First-principles data

methylated amorphous SiO2 (a model of SiOCH), with 2.8 Si-CH3 and 1.4 OH per nm², carrying the product of O-H* + RuCpEt(CO)2 → O-RuEt(CO)2* + CpH, reaction RuEt(CO)2* + H2 → RuH(CO)2* + C2H6, 1.45 nm² supercell by r2SCAN+rVV10 (remark: not checked against measurements; one patch of a glass that a learned potential made; the slab may have a lower form) → energy of the transition state with respect to the separated reactants -0.01 eV, ΔE, separated reactants → adsorbed products -0.99 eV, net reaction energy with reactants and products at infinite separation -0.64 eV, product desorption energy 0.35 eV
W(110) (clean surface), reaction HfCl4 → HfCl3* + Cl* at a full inhibitor layer of dichlorodimethylsilane (bound by SiMe2Cl2 → SiC2H6* + 2 Cl*; 2.0 per nm²), less one molecule per cell,, 1.48 nm² supercell by r2SCAN+rVV10 (remark: not checked against measurements; from a constrained structure, not a true saddle; the inhibitors move aside, over an unknown barrier) → energy of the transition state with respect to the separated reactants -2.76 eV, barrier height measured from the adsorbed state 0.17 eV, E_TS(inhibited) − E_TS(uninhibited), each at its best site 0.26 eV
bare Ru(0001), reaction Ru(tmm)(CO)3 → C7H5O3Ru* + H* (by C-H scission; Ru(tmm)(CO)3 = tricarbonyl(trimethylenemethane)ruthenium) at a full inhibitor layer of N,N-dimethylaniline (bound by PhNMe2 → C8H10N* + ½ H2; 1.9 per nm²), 1.57 nm² cell by rev-vdW-DF2//r2SCAN+rVV10 (remark: not checked against measurements; the inhibitors move aside, over an unknown barrier) → energy of the transition state with respect to the separated reactants 1.28 eV, barrier height measured from the adsorbed state 1.75 eV, E_TS(inhibited) − E_TS(uninhibited), each at its best site 4.32 eV, ΔE, separated reactants → adsorbed products 0.86 eV
amorphous Si3N4 with 4.3 NH2 and 4.3 NH per nm², reaction N-H* + Hf(NMe2)4 → N-Hf(NMe2)3* + HNMe2 (Hf(NMe2)4 = tetrakis(dimethylamido)hafnium) at a full inhibitor layer of 2,2,6,6-tetramethyl-3,5-heptanedione (enol) (bound by Hthd + NH2* → C11H19O2* + NH3; 1.7 per nm²), less one molecule per cell,, 1.16 nm² cell by optB88-vdW//r2SCAN+rVV10 (remark: not checked against measurements; its edge-sharing tetrahedra may be unusually reactive; one patch of a glass that a learned potential made; the reference layer relaxed to a lower form; the slab has a lower form) → energy of the transition state with respect to the separated reactants -0.17 eV, barrier height measured from the adsorbed state 1.19 eV, E_TS(inhibited) − E_TS(uninhibited), each at its best site 0.77 eV, ΔE, separated reactants → adsorbed products -1.08 eV, net reaction energy with reactants and products at infinite separation -0.57 eV
OH-terminated amorphous Al₂O₃ (7.2 OH nm⁻²), reaction O-H* + AlMe3 → O-AlMe2* + CH4 (AlMe3 = trimethylaluminium) at a full inhibitor layer of aniline (bound by aniline + OH* → C6H6N* + H2O; 4.5 per nm²), 1.11 nm² supercell by HSE06-D3(BJ)//r2SCAN+rVV10 (remark: not checked against measurements; one patch of a glass that a learned potential made; the slab has a lower form) → energy of the transition state with respect to the separated reactants 0.62 eV, barrier height measured from the adsorbed state 1.13 eV, E_TS(inhibited) − E_TS(uninhibited), each at its best site 2.06 eV, ΔE, separated reactants → adsorbed products -0.65 eV, net reaction energy with reactants and products at infinite separation -2.25 eV